{"formula": "cubic Ga2In6PtO8", "sg": "Fm-3m, No. 225", "xc": "DFT (r2SCAN)", "theoretical density [g/cm^3]": 7.57, "formation energy ΔEcp relative to the most competing phases [meV atom⁻¹]": -36, "atomization energy per atom [eV atom⁻¹]": 4.50}
{"formula": "orthorhombic Ta6BaO16", "sg": "Amm2, No. 38", "case": "Sn_Ta", "xc": "the study of a defect (r²SCAN, against HSE06's band edges, with one trapped carrier's self-interaction removed)", "defect formation energy at mid-gap under the most favorable growth conditions [eV]": 0.48}
{"formula": "Ti3SnN2", "sg": "P63/mmc", "case": "(0001) surface", "xc": "DFT (r2SCAN)", "E_vac − EF [eV]": 4.90}
{"formula": "cubic Bi12Ni4Sr", "sg": "Im-3, No. 204", "xc": "OFR2", "net magnetic moment μ [μB/atom]": 0.00}
{"formula": "monoclinic Ga3ZnCuNa", "sg": "C2/m, No. 12", "xc": "DFT (r2SCAN)", "net magnetic moment μ [μB/atom]": 0.00}
{"formula": "hexagonal GaInSe3", "sg": "P61, No. 169", "xc": "r²SCAN+rVV10", "net magnetic moment μ [μB/atom]": 0.00}
{"formula": "orthorhombic Al4GaSb5", "sg": "Imm2, No. 44", "measured": "Al0.8Ga0.2Sb (alloy, F-43m): band gap = 1.49 eV (300 K, cast ingot, p-type 8.6e17 to 2.8e18 cm-3, optical)", "xc": "DD-r²SCANH with spin-orbit coupling", "calculated VBM–CBM gap [eV]": 1.46}
{"formula": "hexagonal Ga2Ni3Ca", "sg": "P6/mmm, No. 191", "xc": "r²SCAN+rVV10", "r2SCAN full-QHA average linear CTE at 300 K [ppm/°C]": 12.7, "proportion of the positive part of the thermal expansion coefficient α at 300 K cancelled by phonons with Grüneisen parameter γ < 0, from the r2SCAN functional [%]": 0.00}
{"formula": "monoclinic IrMgO4", "sg": "P21/c, No. 14", "case": "(11-1) facet", "xc": "DFT (r2SCAN)", "E_vac − EF [eV]": 6.76}
{"formula": "trigonal Zr2C", "sg": "P-3m1, No. 164", "case": "(01-12) facet", "xc": "DFT (r2SCAN)", "E_vac − EF [eV]": 3.26}
{"formula": "Y2Rh3Sn5", "sg": "Cmc21", "xc": "DFT-PBEsol", "theoretical density [g/cm^3]": 8.74, "formation energy ΔEcp relative to the most competing phases [meV atom⁻¹]": -15, "DOS at the Fermi level [per eV per atom]": 0.43}
{"formula": "double perovskite HoBa2SbO6", "xc": "r²SCAN+rVV10", "bulk elastic modulus [GPa]": 153}
{"formula": "AuGa2", "sg": "Fm-3m", "xc": "DFT (r2SCAN)", "ΔE for the lowest-energy site swap of two unlike atoms [eV]": 0.88}
{"formula": "CsTaS3", "sg": "P63mc", "xc": "hybrid DFT (HSE06)", "calculated smallest direct gap [eV]": 1.18, "calculated band gap in the presence of spin-orbit coupling [eV]": 1.18}
{"formula": "hexagonal Rh6SrSb4", "sg": "P-6m2, No. 187", "xc": "DFT (r2SCAN)", "shear modulus of elasticity [GPa]": 56, "Young's modulus (Y) [GPa]": 150}
{"formula": "MnP-type ZrTe", "sg": "Pnma", "xc": "r²SCAN+rVV10", "shear modulus of elasticity [GPa]": 51, "Young's modulus (Y) [GPa]": 130}
{"formula": "orthorhombic CoBe31O32", "sg": "Fmm2, No. 42", "xc": "r²SCAN0", "remark": "the magnetic order is undecided", "maximum magnetic moment on an individual atom [μ_B]": 2.45, "magnetic polarization J [T]": 0.08}
{"formula": "Ca2Ag3Zn", "sg": "Cm", "xc": "DFT (r2SCAN)", "theoretical density [g/cm^3]": 5.80, "formation energy ΔEcp relative to the most competing phases [meV atom⁻¹]": -4, "atomization energy per atom [eV atom⁻¹]": 2.67, "DOS at the Fermi level [per eV per atom]": 0.44}
{"formula": "Co2TaAl", "sg": "Fm-3m", "case": "(111) surface", "xc": "DFT (r2SCAN)", "E_vac − EF [eV]": 4.54}
{"formula": "orthorhombic Zr4CN", "sg": "Imma, No. 74", "xc": "DFT-PBEsol", "shear modulus of elasticity [GPa]": 49, "Young's modulus (Y) [GPa]": 132}
{"formula": "orthorhombic CrZn11Cd4Se16", "sg": "I222, No. 23", "case": "(011) facet", "xc": "DFT (r2SCAN)", "surface energy per unit area [J m-2]": 0.40}
{"formula": "orthorhombic V3La5O7S6", "sg": "Pmmn, No. 59", "xc": "r²SCAN+rVV10", "remark": "the magnetic order is undecided", "net magnetic moment μ [μB/atom]": 0.19}
{"formula": "perovskite BiSrO3", "case": "He_i", "xc": "DFT (r2SCAN)", "binding energy of a single interstitial He atom [eV]": -1.04, "volume change on inserting one He atom [Å³]": 3.5, "change in total magnetization of the cell upon insertion of one He atom [μ_B]": 0.00}
{"formula": "tetragonal SnGa2MgAs4", "sg": "I-4, No. 82", "case": "(100) facet", "xc": "RPBE", "Ead of H using RPBE [eV]": 0.36}